Simulation summary

Task: estimate the HSE06@PBE result for a sheet of W2Se3Te.
Answer: calculated band gap 2.01 eV

Q: What does SevenNet-0 (machine-learned potential) give for PdFeZn2 in P4/mmm (remark: doubtful: it relaxed to a cell whose proportions differ from the given one's by over 8%)?
A: The elastic constant C44 is 46.64 GPa, the Poisson's ratio (Hill average) is 0.387, the longitudinal speed of sound in a polycrystal is 4.429 km/s, the transverse speed of sound in a polycrystal is 1.900 km/s and the elastic Debye temperature is 266.5 K.

Task: estimate the LAK result for hexagonal SbAgSn2Al2 in P-6m2 (under 1.5 GPa) (remark: doubtful).
Answer: density of states within about 0.2 eV of the Fermi level 0.335 states/eV per atom

Q: What does PET-OMAD-S (machine-learned potential) give for monoclinic Pt5Pd3Si8 in Pm?
A: The volume is 14.8 Å³ per atom.

Q: What does PBE give for rhombohedral KLiTaNbO6 in R3?
A: The volume is 12.8 Å³ per atom.

Task: estimate the PET-MAD-S 1.6 (machine-learned potential) result for half-Heusler ZrNiSn in F-43m (-2% (001) biaxial strain).
Answer: lowest optical phonon at the zone centre (negative if imaginary) 189.1 cm⁻¹

Q: What does PBEsol give for orthorhombic B4NP2As in Amm2 (under 8 GPa)?
A: The volume is 10.2 Å³ per atom.

Task: estimate the PBEsol result for monoclinic Zr5VN6 in C2/m.
Answer: calculated band gap 0.00 eV

Q: What does PBEsol give for chalcopyrite ZnGeP2 in I-42d (ε_[001] = +0.5%, uniaxial)?
A: The lowest optical phonon at the zone centre (negative if imaginary) is 92.89 cm⁻¹, the mean electronic relative permittivity is 12.23 and the long-wavelength refractive index (mean over directions) is 3.497.
In the lab, unstrained ZnGeP2 (I-42d) shows a refractive index of 3.14 (at 2300 nm). In the lab, unstrained ZnGeP2 (chalcopyrite, I-42d) shows an electronic permittivity of 10.07.

Q: What does EAM (force field) give for rhombohedral NiAgCu2 in R3m (ε_[0001] = -1%, uniaxial)?
A: The energy relative to the unstrained cell is 0.623 meV/atom and the uniaxial stress, positive in tension is -1.485 GPa.

Task: estimate the PBE+D3(BJ) result for WMoS4 in Pmma.
Answer: lattice constant a 12.12 Å, lattice constant b 3.152 Å, lattice constant c 5.461 Å, density 6.497 g/cm³, mean distance to the nearest neighbour 2.402 Å and shortest distance from S to its first shell of neighbours 2.400 Å

Q: What does PBE+D3(BJ) give for cubic Cu3AgI4 in P-43m (remark: doubtful: it includes the strain energy of another functional's geometry)?
A: The energy of formation is -0.30 eV per atom.

Task: estimate the r2SCAN result for orthorhombic NaNiO2 in Cmcm (NM calculation) (remark: doubtful: it includes the strain energy of another functional's geometry).
Answer: energy relative to the ferromagnetic start 437.0 meV per Ni atom

Task: estimate the MACE-MPA-0 (machine-learned potential) result for rhombohedral Sc2Hf3C4B in R3m (remark: without LO-TO splitting).
Answer: top optical phonon 631 cm⁻¹

Task: estimate the PET-OMAD-S+D3(BJ) (machine-learned potential) result for chalcopyrite CuGaSe2 in I-42d (+1% uniaxial strain along [001], other dimensions held) (remark: without LO-TO splitting).
Answer: top optical phonon 250 cm⁻¹
In the lab, unstrained CuGaSe2 (chalcopyrite, I-42d) shows a highest zone-centre phonon of 273 cm⁻¹ (single crystal, E mode, Raman).

Task: estimate the GFN1-xTB (tight binding) result for rhombohedral SiGe in R-3m.
Answer: volume 23.0 Å³ per atom

Task: estimate the rev-vdW-DF2 result for orthorhombic TaMo3S8 in Imm2 (+4.5% (010) biaxial strain).
Answer: volume 19.5 Å³ per atom

Q: What does PBE+D3(BJ) give for orthorhombic BAl3As3Sb in Ima2?
A: The lowest optical phonon at the zone centre (negative if imaginary) is 57.86 cm⁻¹.

Q: What does PBE+D3(BJ) give for half-Heusler MgAuSn in F-43m?
A: The density of states within about 0.2 eV of the Fermi level is 0.325 states/eV per atom and the mean Fermi velocity is 10.58 10⁵ m/s.

Q: What does WC give for tetragonal NiAl3 in I4/mmm?
A: The calculated band gap is 0.00 eV.
In experiments on NiAl3 (Pnma), the band gap is 0 eV (metallic, no gap).

Task: estimate the LDA result for hexagonal VNbTe4 in P-6m2 (under 4 GPa).
Answer: density of states within about 0.2 eV of the Fermi level 0.813 states/eV per atom, spin polarisation near the Fermi level -16.13 % and largest spin moment on one atom 0.876 μB

Q: What does PBE give for an atomically thin sheet of LaYGeI2 (both in-plane lattice constants changed by -1.5%)?
A: The energy relative to the unstrained cell is 3.782 meV/atom and the mean in-plane stress, positive in tension is -1.224 N/m.

Q: What does r2SCAN give for Ti2MoCN2 in P-3m1 (+2.4% uniaxial strain along [1-100], other dimensions held)?
A: The density of states within about 0.4 eV of the Fermi level is 0.402 states/eV per atom, the energy relative to the unstrained cell is 8.611 meV/atom and the uniaxial stress, positive in tension is 11.74 GPa.

Task: estimate the WC result for trigonal TaW3N4 in P-3m1.
Answer: density of states within about 0.2 eV of the Fermi level 0.299 states/eV per atom

Q: What does Stillinger-Weber (force field) give for monoclinic Zn4Te3S in Cm (ε_[010] = +3%, uniaxial)?
A: The energy relative to the unstrained cell is 5.253 meV/atom and the uniaxial stress, positive in tension is 2.058 GPa.

Q: What does PBE give for wurtzite AlN (-0.5% (0001) biaxial strain)?
A: The calculated band gap is 4.29 eV.
In experiments on unstrained AlN (wurtzite, P63mc), the band gap is 6.2 eV (300 K, direct).

Task: estimate the PBE result for Ga5AlN4P2 in P3m1 (-4.5% biaxial strain in the (0001) plane, other dimensions held).
Answer: density of states within about 0.4 eV of the Fermi level 0.098 states/eV per atom, energy relative to the unstrained cell 57.39 meV/atom and mean in-plane stress, positive in tension -15.25 GPa

Q: What does mBJ give for tetragonal CsCuO in I4/mmm (remark: doubtful)?
A: The hole mass (harmonic mean over directions) is 2.086 m_e.

Q: What does PBE+D3(BJ) give for monoclinic GeSi2O6 in C2?
A: The mean electron mass is 0.65 electron masses.

Q: What does HSE06 give for orthorhombic Sc3InN4 in Cmmm?
A: The calculated smallest direct gap is 1.881 eV.

Task: estimate the r2SCAN+rVV10 result for Cd2SSe in P-4m2.
Answer: volume 26.8 Å³ per atom

Q: What does r2SCAN give for PbSrNb2O6 in P4/mmm?
A: The volume is 13.3 Å³ per atom.